Formula	Symmetry	Theory	Result
WHBr6	P-1	hybrid DFT (HSE06)	computed energy gap 1.04 eV
La3Au2Si3	Cmcm	DFT (r2SCAN)	unscreened Drude plasma frequency ħω_p 2.10 eV; lowest of the three principal unscreened plasma energies 1.65 eV; lowest volume plasmon energy E_p 13.13 eV; solar absorptance of an opaque sample 51 %; visible light transmittance of a 10 nm film 29 %; spectral extent of optical hyperbolicity 0.00 eV